DFT results

BEEF-vdW predicts that Ta2Ru3Al (space group P4/mmm) (remark: doubtful: it includes the strain energy of another functional's geometry) has a formation energy of -0.54 eV/atom. r²SCAN gives a (101) slab of Hf5Fe4Ga (space group P4/mmm) (thickness t = 9.2 Å) a net magnetic moment of 0.49 μB/atom. HISS gives a (010) slab of Mn2Co3Si (space group Cmmm) (thickness t = 6.0 Å) (remark: doubtful) a work function of 4.25 eV. DD-RSH-CAM+SOC predicts that Ga3Al3P5As (space group P2) has a calculated widest gap near the Fermi level of 2.177 eV and a calculated gap between filled and empty levels of 2.177 eV.